hexagonal La2O3 [P-3m1], Al on La's site next to Y on La's site, charge +1, spin 1/2, about C1 symmetry, nucleus: La with 7 O at 2.34 to 2.84 Å, 4.62 Å from the atom with the most spin by DD-PBE0 on HSE06 geometries (remark: a lower, rearranged state exists; the isotropic part lacks core polarization) -> isotropic part of the ¹³⁹La hyperfine tensor 21.2 MHz, lanthanum-139 axial hyperfine parameter b (with A∥ = a + 2b) 5.16 MHz